Simulation summary

1. triclinic In2RuMoSe6 (indium ruthenium molybdenum selenide) (P-1): r2SCAN+rVV10 cell volume per atom 24 A^3/atom
2. Tl2RaGeTe4 (P21/c), (111) surface: DFT (r2SCAN) E_surf 0.2 J/m²
3. triclinic BaAlO2(O2) (P-1): DFT (r2SCAN) (remark: the magnetic order is undecided) maximum local moment m_max 0.30 μB, spontaneous magnetization 0.06 T, E(lowest non-FM order) − E(FM) -31 meV per magnetic atom
4. orthorhombic Sc4As2S3 (Immm): r2SCAN+rVV10 formation energy per atom -1.9 eV atom⁻¹
5. triclinic Cu3NiO5 (copper nickel oxide) (P-1): hybrid DFT (HSE06) theoretical electronic band gap 1.0 eV
6. TaW2N5 (Cmcm): DFT (r2SCAN) net spin moment 0.0 Bohr magnetons per atom
7. Ca2YP (Ibam): DFT (r2SCAN) cell volume per atom 33 A^3/atom
8. monoclinic BiRhRuO6 (bismuth rhodium ruthenium oxide) (C2): r2SCAN+rVV10 formation energy per atom -1.1 eV atom⁻¹
9. rhombohedral Cu2NiSiO6 (R3), start: HSE06: DFT (HSE06) HSE06 band gap before the G0W0 quasiparticle correction 1.07 eV
10. Cs2NbCrAs4 (Ccce): DFT (r2SCAN) formation energy per atom -0.4 eV atom⁻¹
11. triclinic KZn2Po2 (P1): DFT (r2SCAN) D_calc 6.08 g/cc, energy above the convex hull of competing phases 54 meV atom⁻¹, cohesive energy of the solid 2.14 eV atom⁻¹, N(E_F) 0.03 per eV per atom
12. hexagonal NbFeB (niobium iron boride) (P-62m): DFT (r2SCAN) B_0 238 GPa
13. monoclinic CuAlTe4 (copper aluminum telluride) (P21/c), non-spin-polarized: r2SCAN+rVV10 formation energy per atom -0.2 eV atom⁻¹
14. tetragonal MgAl2O4 (magnesium aluminum oxide) (I-42d): DD-r2SCANH DD-r²SCANH direct–fundamental gap difference E_g,dir − E_g 0.00 eV
15. monoclinic TaVS6 (tantalum vanadium sulfide) (Pm): DFT (r2SCAN) cell volume per atom 19 A^3/atom
16. pyrite-type cobalt ditelluride: DFT (r2SCAN) B_0 71 GPa